* SnF4(001), reaction Sn(CH3COO)2* + 2 F* → Sn vacancy + SnF2(CH3COO)2(g) at a top Sn atom (originally bonded to 6 F), 1.65 nm² cell: r²SCAN+rVV10 (remark: not checked against measurements) energy change on desorption of the etch product 4.01 eV
* amorphous InGaZnO4 of low density (5.24 g/cm³), Zn atom (neighbours O at 1.97, 1.99 and 1.99 Å; nearest metal Ga at 2.89 Å; 1.75 Å from the defect) at an O vacancy with one H 2.5 Å away (charge 0; as H on metal; the missing O was bonded to 1 Ga and 2 Zn; the metals nearest to the vacant site are Ga at 1.7 Å, Zn at 1.8 Å, Zn at 2.2 Å, Ga at 3.5 Å and Zn at 3.6 Å): HSE06 on r²SCAN geometries (remark: not checked against measurements; a learned potential made the glass; the isotropic part lacks core polarization; this form is never the stable one in HSE06) ⁶⁷Zn isotropic hyperfine parameter A_iso 282 MHz, principal value of A(⁶⁷Zn) with the smallest magnitude 272 MHz, intermediate-magnitude principal value of the ⁶⁷Zn hyperfine tensor 273 MHz, ⁶⁷Zn hyperfine coupling Azz (largest-magnitude principal value) 301 MHz
* a single Mo adatom at a close-packed step of Nb(110): transition-state theory on r²SCAN+rVV10 with PBEsol's prefactor (remark: this method missed its lab check on barriers; the adatom is metastable, as it's lower once it enters or rearranges the surface; the slab's magnetism may be an artefact) single-path rate of adatom descent at the step via the hopping mechanism at 25 °C 2.3e-16 s⁻¹, single-path rate of adatom descent at the step via the hopping mechanism at 100 °C 9.5e-11 s⁻¹, single-path rate of adatom descent at the step via the hopping mechanism at 250 °C 0.00024 s⁻¹, single-path rate of adatom descent at the step via the hopping mechanism at 400 °C 0.85 s⁻¹
* TiSi2 in Cmcm, No. 63, C49 structure, axes a < c < b, in shear on (010) along [100], other stresses relaxed: RPBE true shear stress at a shear strain of 1.4% 1.49 GPa, true shear stress at a shear strain of 3.5% 3.68 GPa, true shear stress at a shear strain of 7% 7.16 GPa, true shear stress at a shear strain of 10.5% 10.2 GPa, true shear stress at a shear strain of 14% 12.6 GPa, true shear stress at a shear strain of 17.5% 14.0 GPa
* a-Ga-Zn-O (cation ratio Ga:Zn = 1:1), O atom (bonded to 2 Ga and 1 Zn at 1.85 to 1.95 Å) (the higher in coupling of 2 such), defect-free, quenched sample 8: LAK on r²SCAN geometries (remark: such values missed their lab check; a learned potential made the glass) C_Q(¹⁷O) 5.94 MHz
* gaseous [MgF2]2, name: magnesium difluoride dimer: CCSD(T)//ωB97X-D3(BJ) (remark: not checked against measurements) adiabatic ionization potential 12.36 eV, EA_vert 0.51 eV, adiabatic electron affinity (AEA) for forming the rearranged anion 1.33 eV, E(neutral) − E(anion) at the rearranged anion geometry 2.37 eV
* beta-Ga2O3, substitutional Fe impurity at the Ga site paired with a substitutional Zn impurity at the Ga site, charge +1, spin 3/2, on the Ga site with 4 O at a mean 1.84 Å and the Ga site with 6 O at a mean 2.00 Å, about C1 symmetry, nucleus: Ga with 6 O at 1.91 to 2.16 Å, 3.09 Å from the atom with the most spin: PBEsol on HSE06 geometries (remark: the ground state is unsure; the isotropic part lacks core polarization) A_iso(⁶⁹Ga) 12.2 MHz, b(⁶⁹Ga) (axial hf term, A∥ = a + 2b) 1.86 MHz
* adsorbate-free Ir(111), recoil ejection of Ir from the surface, kick along the outward normal to the Ir atom, which has 9 Ir-Ir bonds to the surface and is outermost, 0.76 nm² cell at 0 K: r²SCAN+rVV10 on r²SCAN geometries (remark: the same calculation in r2SCAN missed its lab check on differences between elements' cohesive energies) E_removal (neutral Ir to infinite separation, unrelaxed) 9.40 eV